r²SCAN gives the (010) surface plane of orthorhombic PdIrTe3 (Cmc21, No. 36) (10.4 Å thick film) an electron work function of 4.95 eV.

HSE06 predicts that Bi substituting for Te in Sc2Se2Te (Immm) (1 in 9) has a unit-cell edge length a of 3.979 Å, a lattice parameter b of 5.364 Å, a cell parameter along the c axis of 12.67 Å, an average distance from the dopant site to its 4 nearest neighbors of 2.980 Å and a per-atom volume change ΔV/V0 of 0.151 %.

HSE12s gives the (100) surface plane of tetragonal AgCu4 (P4/nmm, No. 129) (10.8 Å thick film) (remark: doubtful: it includes the strain energy of another functional's geometry) a surface formation energy of 1.16 J m⁻².

r²SCAN gives a neutral Yb vacancy defect (VYb) in cubic YbHg (Pm-3m, No. 221) (32-atom host supercell, Yb-rich regime) a formation energy E_f of 2.12 eV.

rVV10 gives a F dopant on an O site (FO) (2-fold site) in monoclinic magnesium molybdate (C2/c, No. 15) (site fraction 1/24) a net magnetic moment of the simulation cell (spin only) of 1 Bohr magnetons and a largest single-site spin moment (m_max) of 0.476 Bohr magnetons.

r²SCAN gives the (001) surface plane of CrB-type nickel monoboride (7.4 Å thick film) an electron work function of 5.20 eV.

SevenNet-l3i5 (machine-learned potential) gives a neutral Pd vacancy in L11 PdAg (R-3m) (32-atom cell, Pd-rich) a formation energy E_f of 1.30 eV.

MACE-MPA-0 (machine-learned potential) gives the (001) surface plane of tetragonal V2MoO6 (P42/mnm, No. 136) (8.2 Å thick film) a surface formation energy of 1.12 J m⁻².